When the CaTiO3/LaAl0.75Lu0.25O3 heterojunction, coherently strained to (001)-oriented SrTiO3 is calculated with a dielectric-dependent hybrid + spin-orbit coupling, the calculated Eg(CaTiO3) is 3.834 eV and the calculated Eg(LaAl0.75Lu0.25O3) is 6.045 eV.
We ran a dielectric-dependent hybrid + spin-orbit coupling on YScO3/YGa0.5Lu0.5O3 on Na0.5Ag0.5SbO3(001) and found that its calculated Eg(YScO3) is 6.891 eV and its calculated Eg(YGa0.5Lu0.5O3) is 6.827 eV.